r2SCAN run on MnNi2Ga3 (space group P4/mmm), (110) surface, 3.9 Å film finished: surface energy = 1.23 J/m²